Computed values

| Compound | Space group | Theory | Result |
|---|---|---|---|
| trigonal GaPdLiF6 | P-31c | r2SCAN | antiferromagnetic transition temperature 25 K; mean-field transition temperature T_MF 33 K; asymptotic Curie temperature -33 K; bandwidth of spin-wave excitations 8.5 meV; maximum spin-wave velocity 5.9 km s⁻¹; lowest magnon propagation speed 4.6 km s⁻¹ |
| LiScPuCl6 | P-31c | r2SCAN+rVV10 | magnetic moment at the Sc site 0.21 μB; magnetic moment at the Pu site 5.29 μB |
| monoclinic PaAcSr2P4 | P2/m | r2SCAN+rVV10 | electron mass 2° off the [101] direction 0.31 mₑ; effective electron mass in the b direction 0.38 mₑ; electron mass 2° off the [10−1] direction 1.6 mₑ |
| cubic CdPr | Pm-3m | r2SCAN | volume-normalized absorption cross section of a small nanosphere in water (400–700 nm) 19 μm²/μm³; volume-normalized absorption cross section of a small nanosphere in water (700–1350 nm) 5.8 μm²/μm³ |
| Hf2ZrNi2Pd2As4 | Pm | r2SCAN | g(E_F) 0.11 per eV per atom |
| monoclinic Ga2La3Ge4 | C2/m | r2SCAN | ε_1 at 633 nm 1.5; dielectric loss factor ε″ at 633 nm wavelength 18 |
| monoclinic NaFeSe2O8 | C2/m | r2SCAN+U | largest sphere-integrated spin magnetisation 4.02 μB |
| orthorhombic Pt2Ta | Cmcm | r2SCAN | average atomic basin volume of tantalum from Bader analysis 12.0 Å3; average atomic basin volume of platinum from Bader analysis 18.2 Å3 |
| CuPdTeO6 | C2/c | r2SCAN | absolute value of the spin moment μ_S at the Cu site (SOC included) 0.69 μB |
| trigonal CrAgKBr6 | P312 | r2SCAN+U+rVV10 | (ρλ)_max (worst transport axis) 115 ×10⁻¹⁶ Ω m²; current spin polarization 100 % |
| tetragonal lithium hexafluorosilicate | P42/mnm | r2SCAN shifted to the HSE06 gap | photon energy at which the direct absorption coefficient reaches 1 μm⁻¹ 11.38 eV; calculated absorption edge offset above E_g 0.56 eV; photon energy at which the direct absorption coefficient reaches 10 μm⁻¹ 11.82 eV; α at 589 nm (direct transitions only) 0.00 per μm; ideal solar cell efficiency for a 0.5 μm thick absorber with direct absorption only 0.0 % |
| triclinic Fe5WP6O24 | P1 | r2SCAN+U | magnetic moment per atom 0.3 μ_B/atom |